First-principles data

crystal; case; functional; remark; result
oxygen vacancy near the a-La2O3/a-SiO2 interface; interface 2, depth 2.2 Å into a-La2O3, 4 lanthanum neighbors; HSE06; "one site in one model; a metastable level; the glass itself may hold the carrier; not converged with the cell's size; a lower structure may be missing; this method missed its lab check"; trap energy ET − EV for the +2/0 transition, with respect to the a-La2O3 valence band 3.87 eV
hydrogen interstitial close to the amorphous La2O3/amorphous HfO2 interface; d = 0.7 Å from interface 1 into a-La2O3, bonding: 1 O (q = +1), 1 Hf + 2 La (q = -1); TASK; "one site in one model; not converged with the cell's size; its depth differs with its charge; the same calculation in HSE06 missed its lab check"; trap energy ET − EV for the +1/-1 transition, with respect to the a-La2O3 valence band 2.24 eV